First-principles data

beta-trisilicon tetranitride; N12-SX; calculated E_gap: 6.08 eV; vs expt.: Si3N4 (amorphous): band gap = 5.0 eV (stoichiometric)
Mg₂Zn₄S₃Te₃ (space group #156), in the unit cell of Cd₂Zn₄S₃Te₃; PBEsol0; calculated E_gap: 1.89 eV
Ga₄As₂BiP (space group #82), (110) in-plane biaxial strain of -0.8%; PBEsol; calculated E_gap: 0.00 eV
CaAg2SiS4 (space group I222); HSE06; calculated E_gap: 1.47 eV